Computed values

At the rev-vdW-DF2 level, CH2CF2 adsorbed on the Rh (100) facet (remark: this method missed its lab check) shows an adsorption energy E_ads (negative = bound) of -1.40 eV and a formation energy (gas-phase references: CH4, HF, H2) of 2.33 eV.